DFT results

Sn3Si11C2 (space group Cm)
functional: GGA-PBEsol
density of states within about 0.4 eV of the Fermi level: 0.201 states/eV per atom

Heusler Co$_2$MnSi (space group Fm-3m, #225)
functional: r²SCAN
density of states within about 0.4 eV of the Fermi level: 0.281 states/eV per atom
largest spin moment on one atom: 3.059 μB
experiment: ordered moment = 3.6 μB (L21, for Mn)

TiNb$_2$MoSi$_8$ (space group C222, #21), neutral missing Nb atom, 24-atom supercell
functional: GGA-PBEsol
density of states within about 0.4 eV of the Fermi level: 0.345 states/eV per atom

Ta3Nb2VN6 (space group P-6)
functional: vdW-DF-cx
density of states within about 0.4 eV of the Fermi level: 0.168 states/eV per atom

RhLiPb$_4$ (space group I422, #97)
functional: PBE+rVV10L
density of states within about 0.4 eV of the Fermi level: 0.474 states/eV per atom

ZrTi3Si8 (space group Cm), neutral Ti vacancy (site 1 of 2), 24-atom cell
functional: GGA-PBE
density of states within about 0.4 eV of the Fermi level: 0.309 states/eV per atom

MgPb$_2$ (space group P-6m2, #187)
functional: r²SCAN
remark: doubtful
density of states within about 0.4 eV of the Fermi level: 0.378 states/eV per atom

RhCo$_2$NiAl$_4$ (space group P4/mmm, #123)
functional: LDA (VWN)
density of states within about 0.4 eV of the Fermi level: 0.484 states/eV per atom
spin polarisation near the Fermi level: 5.46 %
largest spin moment on one atom: 0.206 μB

Al$_4$N$_3$P (space group P3m1, #156), S dopant on a P site, substitution level 1/4
functional: PBE+D3
density of states within about 0.4 eV of the Fermi level: 0.111 states/eV per atom

TiMoTe$_4$ (space group P-6m2, #187), Bi dopant on a Mo site, substitution level 1/4
functional: GGA-PBE
density of states within about 0.4 eV of the Fermi level: 0.680 states/eV per atom

Al2Ir (space group P4/mmm), neutral Ir vacancy, 24-atom cell
functional: GGA-PBE
density of states within about 0.4 eV of the Fermi level: 0.362 states/eV per atom

Ca$_2$Y$_2$CAs$_2$ (space group P-6m2, #187), neutral interstitial H atom, 28-atom supercell
functional: GGA-PBEsol
remark: doubtful: the average over energy may be far from the value at the Fermi level itself, and can even change the other way
density of states within about 0.4 eV of the Fermi level: 0.184 states/eV per atom

HfZrCN (space group R3m, #160), S dopant on a C site, substitution level 1/7
functional: r²SCAN
density of states within about 0.4 eV of the Fermi level: 0.232 states/eV per atom

HfScZr2Cu4Si8 (space group I4mm)
functional: GGA-PBEsol
density of states within about 0.4 eV of the Fermi level: 0.406 states/eV per atom
energy of mixing from HfZrCu2Si4 and ScZrCu2Si4 in the P4mm structure: -0.302 meV/atom

CaMg$_4$Hf (space group P-6m2, #187), neutral missing Hf atom, 36-atom supercell
functional: r²SCAN
density of states within about 0.4 eV of the Fermi level: 0.829 states/eV per atom

MoP (space group P-6m2)
functional: WC
density of states within about 0.4 eV of the Fermi level: 0.397 states/eV per atom

HfNbCrN$_3$ (space group P3m1, #156)
functional: PW91
density of states within about 0.4 eV of the Fermi level: 0.281 states/eV per atom

SnTe$_2$ (space group I4$_1$/amd, #141)
functional: GGA-PBEsol
density of states within about 0.4 eV of the Fermi level: 0.628 states/eV per atom

InGaSbBi (space group R3m, #160)
functional: r²SCAN
density of states within about 0.4 eV of the Fermi level: 0.085 states/eV per atom

ordered Hf$_{0.5}$Zr$_{0.5}$N (space group C2/m, #12), O dopant on a N site (next to 2 Hf and 4 Zr), x_O = 12.5%
functional: GGA-PBE
density of states within about 0.4 eV of the Fermi level: 0.316 states/eV per atom

K$_2$Pb$_7$ (space group P-3m1, #164)
functional: GGA-PBEsol
density of states within about 0.4 eV of the Fermi level: 0.529 states/eV per atom

TlPb (space group R-3m, #166), Ga dopant on a Tl site, x_Ga = 25%
functional: PW91
density of states within about 0.4 eV of the Fermi level: 0.439 states/eV per atom

Ba$_3$Pd$_6$P$_3$SbAs$_2$ (space group Cm, #8)
functional: GGA-PBE
density of states within about 0.4 eV of the Fermi level: 0.400 states/eV per atom

YB$_6$ (space group Pm-3m, #221), neutral missing B atom, 28-atom supercell
functional: GGA-PBEsol
density of states within about 0.4 eV of the Fermi level: 0.152 states/eV per atom

VWN2 (space group Pmm2)
functional: revPBE
density of states within about 0.4 eV of the Fermi level: 0.443 states/eV per atom

Zr$_3$C$_2$ (space group R-3c, #167), N dopant on a C site, x_N = 6.25%
functional: GGA-PBEsol
density of states within about 0.4 eV of the Fermi level: 0.609 states/eV per atom

Be$_4$CuAl (space group Cm, #8), neutral Cu-on-Be antisite (12-fold site), 36-atom simulation cell, -4.5% equibiaxial strain parallel to (110)
functional: GGA-PBE
density of states within about 0.4 eV of the Fermi level: 0.164 states/eV per atom

TaMoS2Se2 (space group P3m1)
functional: optB88-vdW
density of states within about 0.4 eV of the Fermi level: 0.359 states/eV per atom

HfTaNbC$_3$ (space group Imm2, #44)
functional: GGA-PBEsol
density of states within about 0.4 eV of the Fermi level: 0.286 states/eV per atom

Au
functional: DFT-LDA
density of states within about 0.4 eV of the Fermi level: 0.303 states/eV per atom

Ag (space group C2/m, #12)
functional: DFT-LDA
density of states within about 0.4 eV of the Fermi level: 0.271 states/eV per atom

MoTe2 (space group Pa-3)
functional: GGA-PBE
density of states within about 0.4 eV of the Fermi level: 0.556 states/eV per atom
spin polarisation near the Fermi level: -58.63 %
largest spin moment on one atom: 1.667 μB